DFT results

| compound | space group | theory | density [g/cm3] | ΔE vs. competing phases [meV atom⁻¹] | cohesive energy [eV per atom] | Fermi-level density of states [per eV per atom] |
|---|---|---|---|---|---|---|
| LaVTcB6 | Imm2 | r²SCAN | 6.39 | 44 | 6.38 | 0.39 |